Simulation summary

Formula & Space group & System & Functional & (001) out-of-plane strain [%] \\
\hline
chalcopyrite-type NaPN2 & - & under biaxial strain of +3% in the (001) plane & DFT (PBEsol) & -3.433 \\
PbFCl-type LaSF & - & under biaxial strain of +3% in the (001) plane & DFT (PBEsol) & -3.139 \\
GaBAs2 & P-4m2 & under biaxial strain of -2% in the (001) plane & DFT (PBEsol) & 1.392 \\
Al2AsSb & P-4m2 & -2% biaxial strain in the (001) plane & DFT (PBEsol) & 1.958 \\